crystal, space group, method, remark, formation energy from the elements [eV per atom]
NbMoS₂Se₂, P6̄m2, PBE+D3(BJ), -, -0.9
GeSiO₃, Pm3̄m, MACE-MPA-0 (machine-learned potential), -, -1.8
ordered CdTe₀.₅Se₀.₅, P4mm, PET-OMAD-S (machine-learned potential), doubtful: it includes the strain energy of another functional's geometry, -0.3
Na₂Ni₂CS, P4mm, DFT-LDA, -, -0.1
ZrWC, P4₂/mcm, PET-MAD-S 1.6 (machine-learned potential), -, 0.1
K₂In₂V₂O₇, P1, PBE+U, -, -2.1
Sn₂Ge₅S₇, C2/m, DFT (PBEsol), -, -0.3
Cr₂C, P3̄1m, DFT (PBE), -, -0.1
HfZrS4, Pmmn, DFT-LDA, doubtful: it includes the strain energy of another functional's geometry, -1.5
Sb₃NTe₃, P6̄2m, DFT-LDA, doubtful: it includes the strain energy of another functional's geometry, 0.1
NbAg, Pmma, DFT (PBEsol), -, 0.2
RbTmCoF₆, Imma, PBE+U, -, -3.5
NiAu₂InSn, P3m1, DFT (PBE), -, 0.0
Cs2YTa2O8, P4/mmm, SevenNet-0 (machine-learned potential), -, -2.5
TiSi₃C₄, Cm, r2SCAN meta-GGA, -, 0.4
Nb₃Fe₃Ga₂C₂, P4̄m2, MACE-MPA-0 (machine-learned potential), -, -0.1